First-principles data

Within r²SCAN, Mg5Pd3 (#189) is found to have an absorption of a small sphere in water (400 to 700 nm) of 20 μm²/μm³ and an absorption of a small sphere in water (700 to 1350 nm) of 5.5 μm²/μm³.